Computed values

## zinc oxide (ZnO), substitutional Ag on the Zn site complexed with a H interstitial (Ag_{Zn}–Hᵢ)
PBE0 results
transition level above valence band (+1/0): 0.94 eV

## silicon (Si), substitutional B complexed with substitutional Zn (B_{Si}–Zn_{Si})
r2SCAN results
remark: at or just beyond a band edge in HSE06
transition level above valence band (+1/0): -0.09 eV
transition level above valence band (-2/-3): 0.99 eV

## NASICON-type RbSn₂(PO₄)₃, Rb vacancy (V_{Rb}), site 3a at 0 0 0
r²SCAN with HSE06 band edges results
remark: further charges may be stable
transition level above valence band (0/-1): 1.56 eV
transition level below conduction band (0/-1): 4.14 eV

## β-MgMoO4 in C2/m, interstitial Mg
DD-RSH-CAM results
transition level above valence band (+2/+1): 4.35 eV
transition level below conduction band (+2/+1): 2.84 eV

## chalcopyrite ZnSiAs2 in I-42d, Zn vacancy
r²SCAN with HSE06 band edges results
remark: further charges may be stable
transition level above valence band (-1/-2): 0.32 eV
transition level below conduction band (-1/-2): 1.45 eV

## orthorhombic SiSeS in No. 65, substitutional F on the S site (F_{S})
HSE06 results
transition level above valence band (+1/0): 1.26 eV
transition level below conduction band (+1/0): 1.78 eV
transition level above valence band (0/-1): 1.50 eV
transition level below conduction band (0/-1): 1.54 eV

## sapphire (alumina), substitutional Zr on the Al site complexed with substitutional Zr on the Al site (Zr_{Al}–Zr_{Al})
PBE0 results
transition level above valence band (+2/+1): 5.31 eV
transition level above valence band (+1/0): 5.95 eV
transition level above valence band (0/-1): 6.98 eV
transition level above valence band (-1/-2): 8.13 eV

## skutterudite IrP3 in Im-3, Se on P's site
r²SCAN with HSE06 band edges results
transition level above valence band (+1/0): 0.09 eV
transition level below conduction band (+1/0): 0.63 eV
transition level above valence band (0/-1): 0.19 eV
transition level below conduction band (0/-1): 0.53 eV